At the DFT (r2SCAN) level, BaPd3Bi2 (space group C2/m) shows a Ba 5d partial density of states at the Fermi level per eV per Ba atom of 0.37, a Pd 4d partial density of states at the Fermi level per eV per Pd atom of 0.36, a Bi 6s partial density of states at the Fermi level per eV per Bi atom of 0.031 and a Bi 6p partial density of states at the Fermi level per eV per Bi atom of 0.59. At the DFT (r2SCAN) level, Mg3Pd3Al (space group R-3m) shows a magnesium electric field gradient (Vzz) of 2.42 ×10²¹ V/m², a (Vxx − Vyy)/Vzz at the Mg site of 0.12, a magnitude of e²qQ/h at the Mg site of 11.6 MHz, a highest Mg NQR frequency of 3.48 MHz, a palladium electric field gradient (Vzz) of 8.46 ×10²¹ V/m² and a (Vxx − Vyy)/Vzz at the Pd site of 0.16. At the hybrid DFT (HSE06) level, BaSnGeO5 (space group C2/c) shows a calculated min. direct gap of 4.17 eV, a calculated band gap in the presence of spin-orbit coupling of 4.06 eV and a calculated direct band gap with SOC of 4.17 eV. According to DFT (r2SCAN), Ag3CmF7 (space group Cm) has a mean atomic volume of 15.8 Å3/atom.